We ran DFT-HSE06 on C12H14N2O (No. 2) and found that its calculated band gap is 2.20 eV.
We ran DFT-HSE06 on K6WP4 (No. 186) and found that its calculated band gap is 1.63 eV.